MoCl<sub>5</sub>_ads on molybdenum (321) / RPBE//rev-vdW-DF2 (remark: the same calculation in rev-vdW-DF2 missed its lab check; some starts fell apart, so it may be short-lived) / adsorption energy (negative if bound) -4.84 eV / formation energy (against Mo(s), HCl(g) and H2(g)) -5.33 eV
gas-phase dissociation Ti(OiPr)3⁺ → Ti(OiPr)2⁺ + OiPr / ωB97M-V//ωB97X-D3(BJ) (remark: not checked against measurements) / dissociation energy at 0 K 4.36 eV
the gas-phase dissociative electron attachment e⁻ + Rh(MeCp)(CO)2 → Rh(CO)2⁻ + MeCp / ωB97M-V//ωB97X-D3(BJ) (remark: not checked against measurements) / thermochemical threshold energy at 0 K 1.88 eV
zinc–antimony neutral-atom pair in isolation, energies in the center-of-mass system, classical scattering by the repulsive branch of the lowest state identified / scalar-relativistic r²SCAN (remark: not checked against measurements) / momentum-transfer cross section (at 100 eV) 4.43 Å² / momentum-transfer cross section (at 300 eV) 2.86 Å² / momentum-transfer cross section (at 1000 eV) 1.58 Å² / momentum-transfer cross section (at 3000 eV) 0.832 Å²
wurtzite CoO(0001) with 5.7 bridging OH per nm² (a model of cobalt's native oxide), reaction Mo(CO)6 → Mo(CO)5* + CO, 1.40 nm² cell, gas at 10 Pa / transition-state theory on r²SCAN+rVV10 (remark: this method missed its lab check on sticking probabilities) / Arrhenius activation energy of the reaction from the adsorbed state (250 °C) 0.83 eV / log10 of the prefactor of the reaction from the adsorbed state in s⁻¹ (250 °C) 11.8 / log10 of the rate constant of the reaction from the adsorbed state in s⁻¹ (250 °C) 3.9 / log10 of the reverse rate constant in s⁻¹ (250 °C) 9.4 / log10 of the reaction probability per collision (250 °C) -7.8
4H-carborundum (No. 186), Cr-on-Si substitution, Si(k) site, total magnetization 3 μ_B (q = -1) and 4 μ_B (q = -2) / HISS / mass-weighted displacement ΔQ between the charge states (-1/-2) 0.70 amu^½ Å / largest displacement of an atom between the charge states (-1/-2) 0.10 Å
gaseous CH3CH(CH3)OH / PBE0-D3(BJ) / shortest C-H distance 1.090 Å / longest C-H distance 1.10 Å / shortest C-C distance 1.510 Å / longest C-C distance 1.52 Å / C-O distance 1.42 Å / O-H distance 0.96 Å
Li4RhH4 (I4/m), r2SCAN structure / DFT (r2SCAN) / product ρλ of resistivity and mean free path (constant mean free path, along a) 25.2 ×10⁻¹⁶ Ω m² / product ρλ of resistivity and mean free path (constant mean free path, along c) 14.8 ×10⁻¹⁶ Ω m² / product ρλ of resistivity and mean free path (constant mean free path, from the conductivity's mean over directions) 20.4 ×10⁻¹⁶ Ω m²
otherwise H-covered Si(110), reaction Si2Cl6(g) → Si2Cl5* + Cl* (dissociative adsorption) at two bonded surface atoms (bare Si and bare Si), 1.25 nm² cell / HSE06-D3(BJ)//r²SCAN+rVV10 (remark: r2SCAN+rVV10 missed its lab check on barriers) / activation barrier (from the adsorbed state) 0.27 eV / transition-state energy (relative to the separated reactants) -0.33 eV / reverse barrier 2.16 eV / overall barrier (largest rise from any state to a later one) 0.27 eV
cobalt disilicide (No. 225), freestanding 3.07 nm thick membrane with (111) surface orientation, made, 30 atomic layers, Si termination top and bottom, bulk-truncated d<sub>12</sub>(Si–Co) = 0.77 Å, ordered N adatoms (8.2 nm⁻²) on the top face only / RPBE on rescaled r²SCAN geometries (remark: not checked against measurements) / adsorption energy per N atom (against ½ N2, negative if bound, without zero-point energy) 1.50 eV
Lu<sub>3</sub>Ru (No. 62), at the r2SCAN equilibrium geometry, lattice constants ordered c < a < b / HSE06 + Boltzmann transport with a constant mean free path (remark: not checked against measurements) / transverse orbital magnetoresistance Δρ/ρ (averaged over three axes, with field times mean free path at 100 T nm) 4.8 % / transverse orbital magnetoresistance Δρ/ρ (averaged over three axes, with field times mean free path at 1000 T nm) 110 % / longitudinal orbital magnetoresistance Δρ/ρ (averaged over three axes, with field times mean free path at 100 T nm) 2.6 % / longitudinal orbital magnetoresistance Δρ/ρ (averaged over three axes, with field times mean free path at 1000 T nm) 47 %
C11b MoSi<sub>2</sub> with P substituted on Si sites at the (103)[010] symmetric tilt grain boundary, 0.99 nm² per solute atom / DFT-PBEsol (remark: not checked against measurements) / Rice-Wang change in the work of separation per solute atom (negative if embrittling) (solute at its most stable site on either fracture surface) -0.82 eV
half-Heusler LiInSn (No. 216), structure optimized with r2SCAN / r²SCAN + Boltzmann transport with a constant mean free path (remark: this method missed its lab check; its Fermi surface is small, so slight doping could change this greatly; the bands' parts of the mean Hall coefficient nearly cancel, so unequal scattering could change even its sign) / apparent carrier density from the size of the mean Hall coefficient at 295 K 0.127 ×10²² cm⁻³ / Hall mobility at 295 K per nm of mean free path 2.38 cm²/(V s)
CH<sub>3</sub> adsorbed on Ni-terminated δ-Ni<sub>2</sub>Si(100) (axes b < a < c) / detailed balance with unit sticking on optB88-vdW//rev-vdW-DF2 (remark: the same calculation in rev-vdW-DF2 missed its lab check on binding energies) / log10 of the desorption rate constant in s⁻¹ (200 °C) -4.6 / log10 of the desorption rate constant in s⁻¹ (300 °C) -0.9 / log10 of the desorption rate constant in s⁻¹ (400 °C) 1.7
amorphous In-Ga-Zn oxide (In:Ga:Zn = 2:2:1), O atom (bonded to 1 In, 1 Ga and 1 Zn; to 1 In, 1 Ga and 2 Zn without the defect; 3.08 Å from the defect) at interstitial H (charge -1; as H on metal; nearest metals Ga at 1.6 Å, Ga at 2.4 Å, Zn at 2.5 Å, Zn at 3.0 Å and In at 3.5 Å) / LAK on r²SCAN geometries (remark: such values missed their lab check; a learned potential made the glass; usually not the lowest form at this charge; includes a lasting rearrangement of the glass) / quadrupole coupling C_Q of ¹⁷O 4.86 MHz
Si-doped Σ3 (112)[1-10] symmetric tilt grain boundary of fcc Ir, number of solute atoms per unit GB area = 1.38 nm⁻² / DFT-PBEsol (remark: the same calculation in r2SCAN missed its lab check) / segregation energy from its most stable site in bulk Ir (negative if bound) (most stable site) -0.51 eV
c-[CCCH<sub>2</sub>CH<sub>2</sub>CH(O)CH]* → CCH<sub>2</sub>CH<sub>2</sub>CH(O)CHC* on W(110) / r²SCAN+rVV10//rev-vdW-DF2 (remark: the same calculation in rev-vdW-DF2 missed its lab check) / activation barrier from the adsorbed reactant 0.76 eV
cuprostibite (dicopper antimonide), structure optimized with r2SCAN / hybrid DFT (HSE06) / product ρλ of resistivity and mean free path (constant mean free path, along a) 10.7 ×10⁻¹⁶ Ω m² / product ρλ of resistivity and mean free path (constant mean free path, along c) 15.0 ×10⁻¹⁶ Ω m² / product ρλ of resistivity and mean free path (constant mean free path, from the conductivity's mean over directions) 11.8 ×10⁻¹⁶ Ω m²
low-density amorphous InGaZnO<sub>4</sub> (5.24 g/cm³), Zn atom (bonded to 4 O; 3.02 Å from the defect) at an O vacancy holding one H (charge -1; as H on metal; the missing O was bonded to 2 Ga and 1 Zn; nearest metals Ga at 1.4 Å, Ga at 1.4 Å, Zn at 1.9 Å, Ga at 3.8 Å and In at 3.8 Å) / LAK on r²SCAN geometries (remark: such values missed their lab check; a learned potential made the glass; metals trap two of the electrons, and in HSE06 such forms are almost never as stable as charge +1; the sign means little, as η is near 1) / quadrupole coupling C_Q of ⁶⁷Zn 24.3 MHz
adsorbed CHNH<sub>2</sub> on Si-terminated C54-TiSi<sub>2</sub>(111) / rev-vdW-DF2 / net Bader charge on the adsorbate -0.94 e / work function change on adsorption (one adsorbate per 1.36 nm²) -0.47 eV / highest harmonic wavenumber of the adsorbate 3439 cm-1
cobalt metal (No. 194), freestanding 0.49 nm thick membrane with (11-20) surface orientation, made, 4 monolayers, 300 K, transport along [0001] / r²SCAN on rescaled PBEsol geometries (remark: not checked against measurements) / ballistic conductance per width 6.21 G₀/nm / ballistic conductance per cross-sectional area 0.972 ×10¹⁵ S/m² / ratio to the bulk's ballistic conductance per area 0.711 / ratio to the bulk's conductivity (at the same constant relaxation time) 0.856 / share of the ballistic conductance in the majority spin channel 58 %
amorphous InGaZnO_x (In/Ga/Zn molar ratio 4/2/3), O atom (bonded to 2 In and 1 Zn; 2.98 Å from the defect) at an O vacancy (charge 0; the missing O was bonded to 3 In and 1 Zn; nearest metals In at 1.8 Å, Zn at 1.8 Å, In at 2.5 Å, In at 3.1 Å and Zn at 3.6 Å) / HSE06 on r²SCAN geometries (remark: such values missed their lab check; a learned potential made the glass; the sign means little, as η is near 1) / quadrupole coupling C_Q of ¹⁷O 3.37 MHz
amorphous SiO<sub>2</sub> surface with an OH density of 4.1 nm⁻², reaction O-H* + HfCp2Me2 → O-Hf(C5H5)2Me* + CH4 (HfCp2Me2 = bis(cyclopentadienyl)dimethylhafnium) at a full inhibitor layer of trimethoxy(propyl)silane (bound by Si(nPr)(OMe)3 + H* → SiC5H13O2* + CH4O; 2.8 per nm²), 10 Pa gas pressure, 1.45 nm² cell / transition-state theory on HSE06-D3(BJ)//r²SCAN+rVV10 (remark: not checked against measurements; from a constrained structure, not a true saddle; one patch of a glass that a learned potential made; the final products' energy is unknown; the slab has a lower form; with estimated vibrations) / log10 of the net rate per site in s⁻¹, ignoring competing reactions (150 °C) -53.8 / log10 of the net rate per site in s⁻¹, ignoring competing reactions (250 °C) -43.9 / log10 of the net rate per site in s⁻¹, ignoring competing reactions (350 °C) -37.1
clean (110)-oriented RuAl surface, Cl atom (bonded to W, and to Ru of the surface; one of 2 alike) of intact adsorbed WCl6, areal coverage of 1.00 per square nanometer / r²SCAN on r²SCAN+rVV10 geometries (remark: at best metastable, as a reacted form is lower) / Bader charge of Cl (ground state) -0.53 e / Bader charge of Cl (with the core hole, counting its charge) -0.05 e / adsorbate's gain of Bader electrons with the core hole (which overstates the charge transfer) 0.73
H loss from cyclo[C(CH<sub>2</sub>CH<sub>3</sub>)CH<sub>2</sub>CH<sub>2</sub>CH<sub>2</sub>CH]* to the surface, giving cyclo[C(CH<sub>2</sub>CH<sub>3</sub>)CH<sub>2</sub>CH<sub>2</sub>CHCH]* + H*, on Ru(10-11) / harmonic transition-state theory on r²SCAN+rVV10//rev-vdW-DF2 (remark: the same calculation in rev-vdW-DF2 missed its lab check on barriers) / log10 of the forward rate constant in s⁻¹ (200 °C) 11.9 / log10 of the forward rate constant in s⁻¹ (300 °C) 12.1 / log10 of the forward rate constant in s⁻¹ (400 °C) 12.3 / log10 of the backward rate constant in s⁻¹ (300 °C, per site at unit coverages) 4.2 / log10 of the reaction probability per collision from the gas (300 °C) 0.0
K_i in amorphous Nb<sub>2</sub>O<sub>5</sub>, q = +1, mean over supercells / DFT (r2SCAN) (remark: not checked against measurements; a learned potential made the glass) / barrier to migrate 10 Å from its lowest site 2.44 eV
amorphous HfO2 with 6.7 OH per nm², reaction OH* + CF3C2H4SH → C3H4F3S* + H2O, 1.19 nm² cell, gas at 10 Pa / transition-state theory on ωB97M-V//r²SCAN+rVV10 (remark: r2SCAN+rVV10 missed its lab check on sticking probabilities; one patch of a glass that a learned potential made; with estimated vibrations) / log10 of the rate constant of the reaction from the adsorbed state in s⁻¹ (250 °C) 11.7
perovskite SrTiO3, (110) film at +2% biaxial strain, space group Cc / r²SCAN+rVV10 (remark: not checked against measurements) / share of O in the valence band edge 0.98 / share of Ti in the conduction band edge 0.92 / share of O in the conduction band edge 0.05
SiHI_ad → SiH_ad + I_ad on IrSi (011) (Si-terminated, axes b < a < c) / harmonic transition-state theory on optB88-vdW//rev-vdW-DF2 (remark: the same calculation in rev-vdW-DF2 missed its lab check on barriers) / log10 of the forward rate constant in s⁻¹ (200 °C) 8.3 / log10 of the forward rate constant in s⁻¹ (300 °C) 9.1 / log10 of the forward rate constant in s⁻¹ (400 °C) 9.6 / log10 of the backward rate constant in s⁻¹ (300 °C, per site at unit coverages) 9.6
F_O in amorphous In-Ga-Zn-O (In:Ga:Zn = 5:1:6), substituting for O that had Zn neighbors at 1.94, 1.97 and 2.03 Å and one In at 2.10 Å, Fermi energy at the conduction band edge, with respect to ½F<sub>2</sub> and ½O<sub>2</sub> / HISS (remark: a learned potential made the glass; not checked against measurements; one site in one model) / formation energy (charge +1) -1.19 eV
an O vacancy near the interface of amorphous SiO2 on amorphous InGaZnO4, 0.3 Å into the amorphous SiO2 from interface 1 / HISS (remark: one site in one model; a metastable level in HSE06; the same calculation in HSE06 missed its lab check) / transition level above valence band of amorphous InGaZnO4 (+1/0) 3.02 eV
gas-phase reaction BiH2(OMe) → BiH3 + HCHO / ωB97M-V//PBE0-D3(BJ) (remark: not checked against measurements) / activation enthalpy at 298 K (one step) 213.1 kJ/mol / Gibbs energy of activation at 298 K and 1 bar (one step) 214 kJ/mol / Gibbs energy of activation at 500 K and 1 bar (one step) 214 kJ/mol / Gibbs energy of activation at 700 K and 1 bar (one step) 214 kJ/mol